DFT results

[r2SCAN on r2SCAN+rVV10 geometries] α-cristobalite SiO2(101) with 4.9 single silanols per nm², C atom (in C8H17N2Ni; bonded to 3 H and C; 3.1 Å above the adsorbate-free surface's top heavy atom; one of 4 alike) of the adsorbed product of the step O-H* + Ni(iPr-amd)2 → O-Ni(iPr-amd)* + HiPr-amd (iPr-amd = N,N'-diisopropylacetamidinato), coverage 0.61 per nm² (remark: the product may have lower forms): atoms-in-molecules (AIM) charge on C in the ground state = -0.03 e, final-state Bader charge of C, including the core-hole charge = -1.08 e, Bader electron gain ΔN of the adsorbate in response to core ionization (overestimates the transferred charge) = 0.09, difference between the highest and lowest initial-state C 1s shifts of like atoms = 0.82 eV
[DFT (PBEsol)] single Mo adatom on bare hexagonal La2O3(0001), unreacted on the surface (remark: the same calculation in r2SCAN+rVV10 missed its lab check): Eb = E_slab + E_atom − E_slab+atom = 1.14 eV
[HSE06 + one-dimensional multiphonon theory] AlN, substitutional C impurity at the Al site, net spin moment: 1 μB for charge -2, 0 μB for charge -3, metastable defect configuration for charge -2 (remark: one charge is never the lowest (negative U); such values missed their lab check badly, and real capture can be far faster): direct multiphonon-emission cross section for conduction-band electron capture at 300 K, q = -2 = 1.1e-20 cm², direct multiphonon-emission cross section for conduction-band electron capture at 150 K, q = -2 = 8.1e-22 cm², direct multiphonon-emission cross section for conduction-band electron capture at 450 K, q = -2 = 3.6e-20 cm², direct multiphonon electron capture coefficient at 300 K for the defect in charge state -2 = 2.4e-13 cm³/s, activation energy of the electron capture cross-section near 300 K, charge state -2 = 0.08 eV
[r2SCAN on HSE06 geometries] 4H-SiC, interstitial O paired with a substitutional Mg impurity at the Si site, 4H polytype, charge -1, spin 1/2, on the quasi-cubic site of Si, about Cs symmetry, nucleus: C with 3 Si at 1.82 to 1.84 Å and 1 Mg at 2.07 Å, 3.17 Å from the atom with the most spin: spin density integrated over the atom's Voronoi cell = 0.060 electrons
[r2SCAN meta-GGA] amorphous Ga-Zn oxide (Ga:Zn = 1:1), Ga atom (bonded to 4 O at 1.82 to 1.88 Å) (the 2nd highest in coupling of 3 such), defect-free, quenched sample 5 (remark: such values missed their lab check; a learned potential made the glass): nuclear quadrupole coupling constant C_Q of ⁷¹Ga = 8.2 MHz, quadrupolar asymmetry parameter ηQ = 0.58
[HISS] Si₀.₇₅Ge₀.₂₅(001)/SiO₂ interface with Si₀.₇₅Ge₀.₂₅ pseudomorphically strained to Si, Si dangling bond (backed by two Si and one Ge, a centre of the Pb family) near the interface, 0.9 Å into the Si0.75Ge0.25 from interface 1, total charge +1, reaction: Si-H → bare Si + H on a nearby anion (remark: one path at one site in one model; the same calculation in HSE06 missed its lab check): relative energy of the final state, referenced to the neutral passivated site and a Si₀.₇₅Ge₀.₂₅ VBM hole = 1.83 eV
[LAK + Landauer transport] Ti_Si substitutional defect at the (101) twin boundary of MnP-type NiSi, 1.98 solutes per nm² of boundary (remark: the same calculation in r2SCAN missed its lab check on pure metals' clean boundaries; a lower structure may exist; may not be converged): ΔγGB (specific resistance change from the clean GB) = 0.45 fΩ m², RA = 2.20 fΩ m², R̄ = 57.7 %, G/A (Landauer) = 0.2620 ×10¹⁵ S/m²
[RPBE] a single W adatom on Cu(100) with W in a quarter of its top layer (remark: the same calculation in r2SCAN+rVV10 missed its lab check on metal adatoms; the adatom is metastable, as it's lower once it enters or rearranges the surface; the adatom is partly embedded, or the surface buckles under it; the added element's arrangement is assumed): adsorption energy relative to the free atom (negative = bound) = -6.200 eV
[rev-vdW-DF2] adsorbed PF₂ on Al/Ru-terminated RuAl(110): net adsorbate charge (Bader partitioning of the electron density) = -0.31 e, ΔWF on adsorption, 1.01 nm² per adsorbate = 0.44 eV, highest harmonic vibrational frequency of the adsorbate = 762 cm⁻¹
[HSE06 hybrid DFT] HfO2 [Pca21], N on O's site, on the O site with 4 Hf neighbours at a mean 2.18 Å, net spin 1 μB at charge 0 and 0 μB at charge -1, in a metastable form at charge 0: acceptor level (0/1-) above Ev = 1.59 eV, acceptor level (0/1-) below Ec = 4.49 eV
[r2SCAN meta-GGA] amorphous In-Zn-O with In:Zn = 1:2, O atom (bonded to 2 In and 2 Zn at 1.89 to 2.33 Å), quenched, defect-free, sample ID 7 (remark: such values missed their lab check; a learned potential made the glass): ¹⁷O C_Q = 2.10 MHz, quadrupolar asymmetry parameter ηQ = 0.82
[HSE06 on r2SCAN geometries] amorphous In-Ga-O with In:Ga = 1:5, O atom (bonded to 3 Ga; 2.44 Å from the defect) at an O vacancy holding two H (charge +2; as one H on metal and a hydroxyl; the missing O was bonded to 3 Ga; nearest metals Ga at 1.9 Å, Ga at 1.9 Å, Ga at 3.1 Å, Ga at 3.8 Å and Ga at 3.9 Å) (remark: such values missed their lab check; a learned potential made the glass): ¹⁷O C_Q = 5.76 MHz
[DFT (PBEsol)] Cr3Si [Pm-3n], randomly placed Cr vacancies, 6.2 per 100 lattice sites, or 8% of the Cr sites, begun with parallel moments (remark: from only one cell): mean absolute local magnetic moment = 0.01 Bohr magnetons, largest absolute magnetic moment on any atom = 0.27 Bohr magnetons
[r2SCAN meta-GGA] amorphous In-Ga-O with In:Ga = 2:1, O atom (bonded to 3 In; 3.72 Å from the defect) at an O vacancy (charge +2; the missing O was bonded to 2 In and 2 Ga; nearest metals Ga at 2.3 Å, Ga at 2.3 Å, In at 2.4 Å, In at 2.4 Å and In at 3.6 Å) (remark: not checked against measurements; a learned potential made the glass; without the cell's charged background, about 0.2 eV higher per unit of positive charge; with the core hole its sign may differ): ΔEB(O 1s, initial state) with respect to the pristine-film O average = -0.41 eV, O 1s binding energy shift without final-state effects, relative to the same atom in the absence of the defect = -0.16 eV
[r2SCAN+rVV10 with HSE06 band edges] zinc-blende CdTe [F-43m], interstitial Pd (remark: a lower state may be missing; such peaks were too low in GaN): photoluminescence peak energy for radiative recombination of a conduction-band electron with the defect in charge state +1 = 1.10 eV
[DFT (PBEsol)] Si(100)-(2×1), with one NH2 and one H on each dimer, and every NH2 on the same side of the row, band of the rock of NH2 bonded to Si (2 modes per cell) at the reacting site after the step N-H* + HfCl4 → N-HfCl3* + HCl, 1.2 nm² cell (remark: not checked against measurements; the product may have lower forms; rough, from few k-points): IR intensity per cell summed over both in-plane directions = 71 km/mol